Computed values

Compound; Symmetry; Case; Functional; Remark; Result
K2PdC2; P-3m1; neutral C interstitial, 30-atom cell; DFT (r2SCAN); -; largest shift of a host atom 1.572 Å
PtPdSi; C2/m; (100) surface, 6.5 Å film; DFT-PBEsol; -; surface energy 1.3 J/m²
In2SeS; Pmn21; -; PET-OMat-S+D3(BJ) (machine-learned potential); doubtful: it relaxed to a cell whose proportions differ from the given one's by over 8%; bulk modulus 32 GPa
Ge₂SbGaTe₅; P3m1; neutral antimony-site vacancy, 36-atom simulation cell, with respect to the elemental phases; MACE-MPA-0 (machine-learned potential); doubtful: it includes the strain energy of another functional's geometry; defect formation energy 0.7 eV
TaNbCo₆; Fm-3m; substitutional molybdenum impurity at the tantalum site, 1 out of 4; r2SCAN+rVV10; doubtful: it includes the strain energy of another functional's geometry; substitution energy 0.9 eV
Hg₃Se₂Te; Imm2; (010) facet, t_film = 20.4 Å; DFT-PBE; -; work function 5.2 eV
HfMoN2; P-6m2; (11-20) surface, 5.5 Å film; DFT (r2SCAN); -; work function 3.5 eV
Ti₂SO; Imm2; neutral oxygen-site vacancy, 32-atom simulation cell, with respect to the elemental phases; MACE-MPA-0+D3(BJ) (machine-learned potential); -; defect formation energy 5.1 eV
cubic zirconium mononitride; -; (001) facet, t_film = 6.8 Å; DFT-PBEsol; -; density of states within about 0.2 eV of the Fermi level 0.321 states/eV per atom
tin (Sn); -; (110)-cut slab, thickness ≈ 12 Å, In substituted for the outermost Sn; WC; -; density of states within about 0.2 eV of the Fermi level 0.641 states/eV per atom
Ti₃VO₈; Cmmm; neutral oxygen-site vacancy (site 2 of 3), 24-site supercell; DFT (r2SCAN); -; "net spin moment of the cell 3.995 μB; largest spin moment on one atom 1.263 μB"
Be2PI; R3m; -; PBE+D3(BJ); -; energy of formation -0.3 eV per atom
ZrTiSi₂; Pmn2₁; (010) facet, t_film = 20.1 Å; r2SCAN+D3(BJ); -; density of states within about 0.2 eV of the Fermi level 0.437 states/eV per atom
Cu₂AlGaS₄; I-4; -; MACE-MPA-0 (machine-learned potential); -; energy of mixing from CuAlS2 and CuGaS2 in the I-42d structure -1.186 meV/atom
C54 titanium disilicide; -; -; AM05; -; density of states within about 0.2 eV of the Fermi level 0.371 states/eV per atom
yttrium(III) chloride (YCl₃); C2/m; free-standing 2D crystal, 1L nanosheet; DFT (LDA); -; ionization potential 8.6 eV